First-principles data

Task: estimate the ωB97X-D3(BJ) result for the reactant complex of the gas-phase protolysis Pt(CH3)2(cod) + HCOOH → Pt(HCOO)(CH3)(cod) + CH4 (singlet; cod: 1,5-cyclooctadiene).
Answer: Pt-C bond length (bond that breaks during the reaction) 2.06 angstrom, MBO(Pt–C) for the bond broken during the reaction 0.96, H-O bond length (bond that breaks during the reaction) 0.99 angstrom, MBO(H–O) for the bond broken during the reaction 0.84, r(Pt–O) for the bond made in the reaction 3.37 angstrom and Mayer bond index of the Pt-O bond that the reaction creates 0.05

Q: What does PBE0-D3(BJ) give for the gas-phase reaction ZnH2 + H2O → ZnH(OH) + H2?
A: The imaginary frequency of the transition state (absolute value) is 1257 cm⁻¹, the interatomic distance between oxygen and hydrogen in the transition state, for the bond that breaks is 1.285 angstrom, the interatomic distance between zinc and hydrogen in the transition state, for the bond that breaks is 1.829 angstrom, the d(H-H) of the forming bond in the transition state is 0.997 angstrom and the forming Zn-O bond length in the transition state is 1.962 angstrom.

Task: estimate the r²SCAN + Boltzmann transport with electron-phonon scattering result for CrB-type YSi (space group Cmcm, #63) (cell edges c, a, b in order of increasing length) (remark: this method missed its lab check).
Answer: phonon-limited electrical resistivity along a at 295 K 71.5 μΩ·cm, b-axis phonon-limited resistivity at 295 K 37.1 μΩ·cm, electrical resistivity due to phonon scattering at 295 K, current along c 11.7 μΩ·cm, resistivity due to phonon scattering at T = 295 K (1/σ_avg, with σ averaged over directions) 23.8 μΩ·cm and phonon-limited electron mean free path at 295 K, calculated as ρλ divided by the phonon-limited resistivity 8.06 nm

Q: What does r²SCAN give for the V_Al–N complex in PtAl2 (space group Fm-3m, #225) (4-fold Al-coordinated N, one Pt atom transferred from the Pt to the Al sublattice)?
A: The N vibrational energy ħω (lowest of three modes, frozen host lattice) is 52 meV, the N vibrational energy ħω (middle of three modes, frozen host lattice) is 52 meV and the ħω_max of the three N modes (fixed host) is 61 meV.